First-principles data

- Ni3InSnS2 (R-3m), neutral Sn-on-In antisite, 28-atom cell, from the pure elements: OFR2 formation energy 0.39 eV
- MgScCu2Ga2 (P-3m1), (11-20) surface, 4.2 Å film: r²SCAN surface energy 1.36 J/m²
- tetragonal LaPd₄Sn₆(0 0 1) surface (I4̄2m), 10.0 Å thick: r2SCAN+D3(BJ) surface energy 0.80 J/m²
- trigonal InSnCrF₆ (P3): r2SCAN+rVV10 (remark: doubtful) volume 15.2 Å³ per atom
- rock-salt ScN (Fm-3m), Pd substituting for Sc, 1 in 16: GGA-PBEsol substitution energy 6.13 eV
- monoclinic In₄TeS₃ (Pm), neutral S vacancy (site 2 of 3), 32-atom supercell: HSE theoretical widest gap near the Fermi level 1.021 eV, theoretical gap between filled and empty levels 1.021 eV
- orthorhombic-I hafnium oxide(0 1 0) surface (Pbca), 15.0 Å thick: HSE electron affinity 2.74 eV [experiment: HfO2 (phase not stated): electron affinity 2.5 eV]
- SrPtZn (P4/nmm), (100) surface, 8.7 Å film: HSE (remark: doubtful: it includes the strain energy of another functional's geometry) surface energy 0.83 J/m²
- rhombohedral Al₄Hf₂ZrC₆ (R3̄m), Ga at the Al position (site 1 of 2), substitution level 1/16: r²SCAN density of states within about 0.4 eV of the Fermi level 0.118 states/eV per atom
- rhombohedral Y₄Ag₂InGa(112̄0) surface (R3̄m), 5.1 Å thick: r2SCAN+D3(BJ)-ATM density of states within about 0.2 eV of the Fermi level 0.867 states/eV per atom
- monoclinic NiCu₂Sn₄(0 1 0) surface (C2/m), 10.3 Å thick: vdW-DF2 work function 4.34 eV
- tetragonal CoCu₃Al(1 1 0) surface (I4mm), 5.6 Å thick: HSE (remark: doubtful: it includes the strain energy of another functional's geometry) surface energy 1.26 J/m²